Calculated properties

Ga$_{12}$IrCo$_3$ (Amm2) by PBEsol -> volumetric mass density 7.897 g cm⁻³, mean distance to the closest neighbouring atom 2.360 angstrom, unit cell dimension a 6.458 angstrom, cell parameter along the b axis 8.889 angstrom, cell parameter along the c axis 8.833 angstrom, average distance from Ir to its 8 nearest neighbors 2.511 angstrom
SiGeO$_4$ (P1) by r²SCAN+D3(BJ)-ATM -> highest Γ-point phonon frequency of the simulation cell 1119 cm^-1, mixing enthalpy with respect to P1 SiO$_2$ and P1 GeO$_2$ 7.870 meV/atom
LiAgCl$_2$ (R$\bar{3}$m), (10$\bar{1}$0) surface plane, t$_{film}$ = 6.5 Å by PBE -> CBM depth below vacuum 4.55 eV
CuInSe2 (R3m), (11-20) surface, 4.1 Å film by PET-OMat-S (machine-learned potential) -> surface energy 0.22 J/m2
Ga$_2$PtFe (P4/mmm) by LDA (remark: doubtful: it includes the strain energy of another functional's geometry) -> formation enthalpy -0.39 eV atom⁻¹
Al$_2$Cu$_2$AgNi (P4mm), (110) surface plane, t$_{film}$ = 6.4 Å by PBE -> electron work function 4.57 eV
nickel germanide, (001)-cut slab, approximately 9 Å thick, with Si on the outermost Ge sites by PBE -> electron work function 4.40 eV
alpha-germanium monotelluride, (11$\bar{2}$0) surface plane, t$_{film}$ = 8.3 Å by HSE06@PBE -> computed energy band gap 0.93 eV [observed: bulk GeTe (R3m): optical gap = 0.5 eV]
MgCa$_3$OF$_6$ (Pmn2$_1$) by LDA -> mixing enthalpy with respect to P42/nmc Mg$_4$OF$_6$ and P42/nmc Ca$_4$OF$_6$ 28.47 meV/atom
MgO (Fm-3m), Cu substituting for Mg, 1 in 16 by r²SCAN -> total spin magnetic moment of the cell 0.999 μB, largest local magnetic moment (spin contribution) 0.644 μB
monoclinic HfO2 (P21/c), N substituting for O (4-fold site), 12.5% N by PBE -> total spin magnetic moment of the cell 1 μB, largest local magnetic moment (spin contribution) 0.566 μB
titanium (Fm$\bar{3}$m), (001) surface plane, t$_{film}$ = 6.2 Å by r²SCAN -> surface energy 1.78 J/m2 [observed: Ti (P63/mmc): mean surface energy = 1.7 J/m²]